Computed values

| Crystal | Symmetry | System | Functional | Volume [Å³/atom] |
|---|---|---|---|---|
| Mg3HgSe4 | Cmmm | - | PBEsol | 21 |
| ZnCuNiSr | R3m | - | SCAN+rVV10 | 19 |
| K3BAsP | Cc | - | PBEsol | 29 |
| PbGe5C2 | Pmm2 | - | PBEsol | 19 |
| Al2MnY | Cmcm | - | r²SCAN | 19 |
| L12 titanium trialuminide | - | -0.5% (001) biaxial strain | LAK | 16 |
| Sn2CdMgP2As2 | P1 | -1.5% strain applied along the [100] axis | PBEsol | 26 |
| AlCuNiTa | F-43m | - | PET-OMAD-S (machine-learned potential) | 13 |
| Sn2STe | R-3m | - | r2SCAN+rVV10 | 28 |
| ZrPdZnIn | Imm2 | - | HSE06 | 18 |
| InCdCuS3 | Cm | - | HISS | 22 |
| CdMg2N2 | C2/m | - | r2SCAN+rVV10 | 14 |
| In4BAs2PSb2 | Cm | -0.8% (001) biaxial strain | PBEsol | 26 |
| AlNaRbCsH6 | F-43m | +1% (001) biaxial strain | SCAN | 15 |
| La2MgNa | Pmm2 | - | PET-OMat-S (machine-learned potential) | 33 |
| GaAlIn2Se4 | I-42m | - | PET-MAD-S 1.6 (machine-learned potential) | 26 |